Simulation summary

formula, symmetry, case, theory, remark, result, lab value
Ga₂AlBAs₄, "P4̄2m, no. 111", "beryllium at the aluminum position, 1 out of 8", HSE06, -, theoretical largest energy gap near the Fermi level 1.147 eV; theoretical electronic gap between occupied and empty levels 0.000 eV, -
Ni₈N(111) slab, "Fm3̄m, no. 225", thickness t = 12.3 Å, r²SCAN, -, electronic density of states near the Fermi level (within about 0.2 eV) 1.195 states/eV per atom; spin polarization near the Fermi level -52.38 %; largest atomic spin magnetic moment 1.004 μ_B, -
Ti₅Te₄, "I4/m, no. 87", -, r²SCAN, -, a 10.20 Å; c-axis length 3.757 Å, "a = 10.16, c = 3.77 Å (Te4Ti5 type)"
ordered Hf₀.₅Zr₂.₅Cu₅, "I4/mmm, no. 139", -, r²SCAN, -, atomic volume 16 Å^3/atom, -
ordered Hf₂.₅Zr₁.₅N, "C2/c, no. 15", "neutral oxygen interstitial defect, vs. pure elements, 40 atoms/cell", mBEEF, doubtful: it includes the strain energy of another functional's geometry, E_f -5.4 eV, -
Ca₂Pd₂Ga(100) slab, "C2/c, no. 15", thickness t = 9.5 Å, r²SCAN, -, ⟨d_NN⟩ 2.680 Å; film thickness (nucleus to nucleus) 7.923 Å; shortest nearest-neighbor distance 2.488 Å, -
layered perovskite dipotassium nickel tetrafluoride, -, -, HSE06, not the ground state, ΔH_f -2.7 eV/atom, -
Nb₄WC₂N₃, "P3m1, no. 156", "silicon at the carbon position (site 2 of 2), with 12.5% silicon", TASK, -, electronic density of states near the Fermi level (within about 0.4 eV) 0.322 states/eV per atom, -